Simulation summary

With r2SCAN, we obtain for the Ca-Ni-Al compound CaNi2Al3 (P6/mmm, hexagonal) a first-neighbor distance r(Ni–Al) of 2.49 Å and a first-neighbor distance r(Ca–Ni) of 3.09 Å.

With r2SCAN, we obtain for manganese aluminum germanide (MnAlGe) (Cm, monoclinic) an Al quadrupolar coupling constant C_Q (absolute value) of 2.85 MHz, a max. NQR freq. (Al) of 0.757 MHz, a principal EFG component V_zz at the Ge site of 5.32 ×10²¹ V/m², an asymmetry parameter of the electric field gradient at Ge of 0.61, a Ge quadrupolar coupling constant C_Q (absolute value) of 25.2 MHz and a max. NQR freq. (Ge) of 4.07 MHz.